amorphous In-Ga-Zn oxide (In:Ga:Zn = 3:1:1), In atom (neighbours O at 2.14, 2.15, 2.21, 2.26, 2.27 and 2.31 Å; nearest metal Ga at 3.21 Å; 4.72 Å from the defect) at an O vacancy holding one H (charge 0; as H on metal; the missing O was bonded to 3 In; nearest metals In at 2.0 Å, In at 2.1 Å, In at 2.1 Å, Ga at 3.5 Å and In at 3.8 Å) by HSE06 on r2SCAN geometries (remark: not checked against measurements; a learned potential made the glass; it may ionize in a larger cell; this method's Ga and In couplings were 30 to 70% too small in two measured radicals; the isotropic part lacks core polarization; this form is never the stable one in HSE06) → ¹¹⁵In Fermi contact hyperfine coupling 103 MHz, principal value of A(¹¹⁵In) with the smallest magnitude 101 MHz, middle eigenvalue of the In-115 hyperfine matrix (ordered by magnitude) 101 MHz, largest-magnitude principal value of the ¹¹⁵In hyperfine tensor 109 MHz
Ti(CH2)(CH3)Cp2 adsorbed on Si/Ti-terminated Ti5Si3(0001) by rev-vdW-DF2 (remark: a bond is so stretched that an adsorbate may be little more than its pieces; the program warned about an electronic state; an adsorbate's ring lies on the surface, and has nearly left its metal) → adsorbate net charge from Bader charge analysis -2.38 e, ΔΦ upon adsorption (1 adsorbate per 1.44 nm²) -0.59 eV, top harmonic vibrational frequency of the adsorbed species 3152 cm-1
BN in F-43m, interstitial Ta by r2SCAN with HSE06 band edges (remark: a lower state may be missing; spin-orbit coupling matters here, and is left out; less sure for a partly filled d or f shell; an unsure finite-size correction; the host's gap may be too narrow; the guest may have taken a host atom's site) → (5+/3+) transition level above the valence band 0.57 eV, (5+/3+) transition level below the conduction band 5.22 eV
F loss from MoF$_{5}$* to give MoF$_{4}$* and F* on the Si-terminated (110) facet of Mo$_{3}$Si already carrying 7.4 Cl adatoms per nm², supercell area of 1.35 nm² by optB88-vdW//rev-vdW-DF2 (remark: the same calculation in rev-vdW-DF2 missed its lab check on clean surfaces' barriers; the layer rearranges into a higher form than its reference, and a lower one may exist; it may split as it lands; the saddle has no imaginary mode on a rigid slab) → forward barrier E$_{a}$,fwd, referenced to the adsorbed reactant 0.57 eV
diffusion of the interstitial C along the (110) twin boundary in MnP-type NiSi by PBEsol (remark: not checked against measurements) → defect formation energy at the boundary minus that of the same defect in bulk NiSi -0.73 eV
rhombohedral LaAlO3 in R-3c, Si on Al's site next to Sr on La's site, charge 0, atom: O with 1 Si at 1.81 Å, 1 Al at 2.00 Å, 3 La at 2.53 to 2.69 Å and 1 Sr at 2.86 Å, 1.8 Å from the defect by HSE06 ΔSCF on r2SCAN geometries (remark: such values missed their lab check) → O 1s core-level shift relative to the perfect crystal 0.35 eV
β-ZrF$_{4}$ (100) facet, reaction Zr* + F* + Hacnac(g) → Zr(acnac)* + HF(g) (acnac = 4-iminopent-2-en-2-olate) at a top Zr atom (originally bonded to 6 F), 1.54 nm² supercell by HSE06-D3(BJ)//r2SCAN+rVV10 (remark: not checked against measurements) → ligand uptake energy (negative = exothermic) -1.03 eV
unmodified tungsten (110), ordered monolayer of the thiol C6HF5S (R-SH → RS* + ½ H2, R = pentafluorophenyl), coverage 4.04 molecules nm⁻², 2 per surface cell by BEEF-vdW on rev-vdW-DF2 geometries (remark: this kind of calculation missed its lab check; such changes were mostly too negative) → overlayer-induced change in work function ΔW 0.11 eV
amorphous In-Ga-Zn oxide (In:Ga:Zn = 1:4:1), O atom (bonded to 3 Ga and 1 Zn; 2.50 Å from the defect) at an O vacancy holding one H (charge -1; as H on metal; the missing O was bonded to 2 Ga; nearest metals Ga at 1.9 Å, Ga at 2.3 Å, Zn at 2.6 Å, Ga at 2.9 Å and Zn at 3.0 Å) by r2SCAN (remark: not checked against measurements; a learned potential made the glass; metals trap two of the electrons, and in HSE06 such forms are almost never as stable as charge +1; without the cell's charged background, about 0.2 eV higher per unit of positive charge; with the core hole its sign may differ) → O 1s XPS binding energy shift (initial-state approximation) referenced to the mean of all O sites in the defect-free film -0.68 eV, initial-state oxygen 1s core-electron binding energy minus that of the same atom without the defect -0.05 eV
β-Si$_{3}$N$_{4}$(0001) with NH$_{2}$ and NH coverages of 6.0 and 6.0 nm⁻², band of the antisymmetric Si-N stretch of N bonded to Hf and two Si (one mode per cell) at the reacting site before the step N-H* + N-Hf(NH2)3* → (N)2Hf(NH2)2* + NH3 (earlier: HfCl4 binds at N-H and loses Cl as HCl, then NH3 replaces the grafted group's Cl with NH2, releasing HCl (three times)), 1.5 nm² surface cell by rev-vdW-DF2 → mean bond distance of the stretching bonds 1.706 angstrom
CdTe in F$\bar{4}$3m, under hydrostatic tension by RPBE → stress under hydrostatic tension at 0.8% mean linear strain 0.68 GPa, stress under hydrostatic tension at 2% mean linear strain 1.56 GPa, stress under hydrostatic tension at 4% mean linear strain 2.69 GPa, stress under hydrostatic tension at 6% mean linear strain 3.48 GPa, stress under hydrostatic tension at 8% mean linear strain 4.00 GPa, stress under hydrostatic tension at 10% mean linear strain 4.33 GPa
Langmuir–Hinshelwood step cyclo[C(CH$_{2}$CH$_{3}$)(O)CHCHCHCH](a) + O(a) → cyclo[C(CH$_{2}$CH$_{3}$)(O)CHCCHCH](a) + OH(a) over Ir(100) by harmonic transition-state theory on r2SCAN+rVV10//rev-vdW-DF2 (remark: the same calculation in rev-vdW-DF2 missed its lab check on barriers; the barrier may be too low, as DFT didn't follow the whole path) → log10(k$_{f}$/s⁻¹) at 200 °C, per site at unit coverages -0.9, log10(k$_{f}$/s⁻¹) at 300 °C, per site at unit coverages 1.5, log10(k$_{f}$/s⁻¹) at 400 °C, per site at unit coverages 3.2, common logarithm of the rate constant of the back reaction in s⁻¹ per site, at 300 °C and unit coverages 3.1